Calculated properties

[PBE] MnCoNi6 (P4/mmm): electronic DOS in a window of about ±0.2 eV centered on the Fermi energy = 1.141 states/eV per atom, spin polarisation of the electronic states near the Fermi level = -60.29 %, highest spin magnetic moment among all atomic sites = 3.143 μ_B